Compound & Case & Functional & Remark & Result \\
\hline
otherwise hydrogen-terminated Si(110) surface & reaction SiH2Cl* → SiH* + HCl(g) (elimination from an adsorbed fragment; the group's Cl leaves with one of its own H atoms) at two bonded surface atoms (Ge-SiH2Cl and Ge-H), 1.25 nm² cell & transition-state theory on HSE06-D3(BJ)//r2SCAN+rVV10 & not checked against measurements; the products lie above the transition state & log k (base 10, s⁻¹), 400 °C -6.5; log k (base 10, s⁻¹), 600 °C -1.9; log k (base 10, s⁻¹), 800 °C 1.0; log k (base 10, s⁻¹), 1000 °C 3.0 \\
α-cristobalite SiO2(101) with 4.9 single silanols per nm² & etch step (*O)3Si(SH) + HF(g) + H2O(g) → (*O)2SiF(SH) + *OH + H2O(g) (HF breaking the Si-O back bond, with H2O as the proton's relay), 1.63 nm² cell & transition-state theory on HSE06-D3(BJ)//r2SCAN+rVV10 with a CCSD(T) cluster correction & r2SCAN+rVV10 missed its lab check on barriers; the products lie above the transition state & base-10 logarithm of the first-order rate constant in s⁻¹ for reaction of the adsorbed reactant at 25 °C -12.8; base-10 logarithm of the first-order rate constant in s⁻¹ for reaction of the adsorbed reactant at 250 °C -1.8; base-10 logarithm of the first-order rate constant in s⁻¹ for reaction of the adsorbed reactant at 600 °C 4.2 \\
Si(110) with a monolayer of H (one on each outermost Si atom) & etch step (*Si)(*SiH)SiF2 → the surface without it + SiF2(g) (SiF2 leaving; once the site has reacted with 1 HF), 1.25 nm² cell & transition-state theory on RPBE//r2SCAN+rVV10 & r2SCAN+rVV10 missed its lab check on barriers & log10 of the first-order rate constant (s⁻¹) for crossing the reaction barrier at 25 °C -18.0; log10 of the first-order rate constant (s⁻¹) for crossing the reaction barrier at 250 °C -4.3; log10 of the first-order rate constant (s⁻¹) for crossing the reaction barrier at 600 °C 3.0 \\